According to HSE06@PBE, the (0001) surface of GaAlO3 (space group R-3) (8.8 Å film) has an ionization energy of 7.96 eV.
According to r²SCAN+D3(BJ), a sheet of SiSSe (space group P3m1) (3 layers) (remark: doubtful) has an ionization energy of 6.27 eV.
At the RPBE level, a (11-20) slab of InN<sub>2</sub>Sc (~7 Å thick) shows an ionization energy of 4.44 eV.
At the r²SCAN+D4 level, the (10-10) surface of Na2ThF6 (space group P-62m) (10.4 Å film) shows an ionization energy of 8.35 eV.
According to DFT-PBEsol, a (100) slab of PbSeSnTe (space group P4/nmm) (8.8 Å thick layer) has an ionization energy of 4.38 eV.
At the BLYP level, a (11-20) slab of Cd<sub>2</sub>ClP (space group R3m) (10.8 Å thick layer) shows an ionization energy of 4.71 eV.
At the BLYP level, the (110) surface of C (space group Fd-3m) (5.0 Å film, hydrogen-capped) shows an ionization energy of 3.59 eV.
In experiments on OSn (P4/nmm), the ionisation energy is 4.65 eV (film, p-type, measured in air, photoelectron spectroscopy in air). At the rVV10 level, a two-dimensional structure of tetragonal OSn (3L) shows an ionization energy of 4.48 eV.